First-principles data

Task: estimate the r²SCAN+rVV10 result for perovskite-phase SrZrO3 with Cd occupying 1 of the Sr sites in 8 formula units (stress-relaxed, Pm phase) (remark: not checked against measurements).
Answer: effective coordination number of Cd 4.1, maximum atomic displacement of Cd relative to its ideal position 0.07 angstrom, average distance from Zr to its bonded neighbors 2.098 angstrom, shortest bond distance involving zirconium 2.064 angstrom, effective coordination number of Zr 6 and maximum atomic displacement of Zr relative to its ideal position 0.05 angstrom

Q: What does r²SCAN-D4//ωB97X-D3(BJ) give for the gas-phase ion-pair formation e⁻ + MgCp(SiMe3) → Mg(SiMe3)⁺ + Cp⁻ + e⁻ (remark: not checked against measurements)?
A: The thermochemical threshold at 0 K is 7.65 eV.

Task: estimate the r²SCAN result for an O atom (bonded to 2 Ga and 2 Zn; 3.08 Å from the defect) at an O vacancy with one H 3.6 Å away (charge -1; as H on metal; the missing O was bonded to 2 Ga and 1 Zn; the metals nearest to the vacant site are Ga at 1.5 Å, Ga at 1.6 Å, Zn at 2.1 Å, Ga at 3.2 Å and Ga at 3.2 Å) in amorphous gallium-zinc oxide (2:1 Ga:Zn) (remark: not checked against measurements; a learned potential made the glass; metals trap two of the electrons; includes a lasting rearrangement of the glass; without the cell's charged background, about 0.2 eV higher per unit of positive charge; with the core hole its sign may differ).
Answer: O 1s binding energy shift in the initial-state approximation, relative to the O mean in the pristine film 0.76 eV and O 1s binding energy shift in the initial-state approximation, relative to the same atom without the defect -0.26 eV

Q: What does r²SCAN give for a Zn atom (neighbours O at 1.91, 1.96, 1.98, 2.10 and 2.27 Å; nearest metal Zn at 2.83 Å; 2.67 Å from the defect) at interstitial H (charge +1; as a hydroxyl; nearest metals In at 2.6 Å, In at 2.6 Å, Zn at 2.7 Å, Zn at 2.7 Å and In at 3.0 Å) in amorphous indium gallium zinc oxide with an atomic ratio of In:Ga:Zn = 5:1:6 (remark: not checked against measurements; a learned potential made the glass; without the cell's charged background, about 0.2 eV higher per unit of positive charge; with the core hole its sign may differ)?
A: The Zn 1s binding energy shift in the initial-state approximation, relative to the Zn mean in the pristine film is -0.54 eV and the Zn 1s binding energy shift in the initial-state approximation, relative to the same atom without the defect is -0.50 eV.

Q: What does r²SCAN+rVV10//rev-vdW-DF2 give for the reaction Rh(EtCp)(CO)2* → Rh(cyclo[C(CHCH3)CHCHCHCH])(CO)2* + H* on Rh(111) precovered with 7.6 CO per nm² (1.57 nm² surface supercell) (remark: the same calculation in rev-vdW-DF2 missed its lab check on clean surfaces' barriers; any barrier to entering the layer is left out; the slab's lower magnetic state isn't used)?
A: The apparent activation energy relative to the gas-phase reactant is -3.00 eV.

Task: estimate the optB86b-vdW on r²SCAN geometries result for Y diffusing by the vacancy mechanism in ScAl3 (space group Pm-3m, #221) (starting from an Y_Al–V_Al pair, whose minimum-energy arrangement puts Y on the Sc sublattice) (remark: not checked against measurements; the host rearranges differently round the pair and the lone vacancy).
Answer: solute–vacancy binding enthalpy at 0 K (positive when the pair is bound) 0.71 eV

Q: What does DD-PBE0 on HSE06 geometries give for Sc on Si's site next to a vacancy of C in 4H-SiC (space group P63mc) (4H polytype, charge 0, spin 1/2, on the hexagonal site of C and the quasi-cubic site of Si, about Cs symmetry, nucleus: C with 4 Si at 1.88 to 1.92 Å and 1 Sc at 2.91 Å, 1.88 Å from the atom with the most spin)?
A: The ¹³C isotropic hyperfine parameter a_iso is 34.7 MHz, the axial component b of the carbon-13 hyperfine tensor (A∥ = a + 2b) is 6.41 MHz and the Voronoi spin population of the atom is 0.068 electrons.

Q: What does harmonic transition-state theory on rev-vdW-DF2 give for SiH3N(CH3)2* ⟶ SiH2N(CH3)2* + H* on a 4.0 nm⁻² Cp-precovered, Si-terminated CoSi2(111) surface (1.49 nm² surface supercell) (remark: this method missed its lab check on clean surfaces' barriers; an adsorbed state may be short-lived; the layer has a lower arrangement that the search missed; the saddle has no imaginary mode on a rigid slab; the layer rearranges into a higher form than its reference, and a lower one may exist; may be too fast, as any rise to the separated fragments isn't counted)?
A: The log10 of the forward rate coefficient in s⁻¹ at 200 °C is -1.2, the log10 of the forward rate coefficient in s⁻¹ at 300 °C is 0.8 and the log10 of the forward rate coefficient in s⁻¹ at 400 °C is 2.2.